Calculated properties

r2SCAN+rVV10 gives Sb2Se3 (antimony selenide) [No. 166] a monolayer electron affinity χ of 4.81 eV, a monolayer thickness t (top to bottom atomic plane) of 6.87 angstrom, a relaxation strain of the exfoliated layer of -0.4 %, an interlayer spacing in the crystal of 9.66 angstrom and a shortest distance between atoms in adjacent layers of 3.66 angstrom.
r2SCAN+rVV10 with HSE06 band edges predicts that N vacancy in C4H4BrN2NaO3 [C2/c] (site 8f at 0.25 0.49 0.99) has a ZPL (e⁻ capture at q = +1) of 2.98 eV, a relaxation energy E_rel (electron capture, initial charge +1) of 1.12 eV, a mean phonon energy ħω for electron capture at q = +1 of 160 meV, a classical ΔE_b for nonradiative electron capture at charge +1 of 0.77 eV, a peak emission energy E_em for electron capture at charge +1 (if radiative) of 1.86 eV and a full width at half maximum of the emission band at 300 K for electron capture at charge +1 of 1.00 eV.
r2SCAN meta-GGA predicts that an isolated Se solute atom in NbSiAs [No. 129] (remark: it replaces As; with a chemical potential of -0.63 eV for the replaced atom) has an E_sol relative to the pure solute element of -0.68 eV.
r2SCAN with HSE06 band edges gives N vacancy in BaSi6N8 [Imm2] (site 4c at 0.22 0 0.54, in the growth that favours it most) a defect formation energy E^f for a mid-gap Fermi level of 1.35 eV.
HSE06 hybrid DFT gives a Dy substitutional on Cu in CuZn2AlS4 [#121] (remark: further charges may be stable; 4f levels left out) a transition level (+2/0) above E_v of 2.25 eV, a transition level (+2/0) below E_c of 0.83 eV, a transition level (0/−2) above E_v of 3.03 eV and a transition level (0/−2) below E_c of 0.05 eV.
r2SCAN+U gives SrZnCr(PO4)2(001) [No. 2] (Sr-terminated, with O beneath) a theoretical band gap at the surface of 2.39 eV.
HSE06 hybrid DFT gives a tantalum-for-hafnium substitution paired with an yttrium-for-hafnium substitution (TaHf–YHf) in ordered Hf0.5Zr0.5O2 [No. 7] (ordered alloy) (remark: some electrons of Ta_Hf–Y_Hf(-4) may be the host's own) a transition level (−1/−4) above E_v of 5.23 eV and a transition level (−1/−4) below E_c of 0.35 eV.
r2SCAN+rVV10 with HSE06 band edges gives a selenium-for-antimony substitution (SeSb) in anti-Ruddlesden-Popper Ca4Sb2O a donor level (+1/0) above E_v of 1.53 eV and a donor level (+1/0) below E_c of 0.01 eV.
HSE06 hybrid DFT gives a thallium-for-lead substitution (TlPb) in Pb6B10O21 [No. 2] (crystallographic site 2i, (x, y, z) = (0.34, 0.14, 0.7)) a transition level (+1/−1) above E_v of 1.32 eV and a transition level (+1/−1) below E_c of 3.04 eV.
r2SCAN meta-GGA gives Y4CrOS6(110) [No. 31] (terminated by a half layer of Cr, with 2 S beneath) an unoccupied surface-state depth (E_c − E_ss) of 0.28 eV and an isotropic surface stress f (tensile positive) of 2.0 N/m.
r2SCAN meta-GGA predicts that the (20-1) surface of NiTi4S8 [C2/m] (ending in half a plane of Ni over 4 S) has an isotropic surface stress f (tensile positive) of -0.7 N/m.
HSE06 hybrid DFT gives a sulfur-for-oxygen substitution paired with the silicon vacancy (SO–VSi) in quartz (silica) [No. 154] a transition level (+2/0) above E_v of 3.84 eV, a transition level (+2/0) below E_c of 3.95 eV, a transition level (0/−2) above E_v of 5.43 eV and a transition level (0/−2) below E_c of 2.35 eV.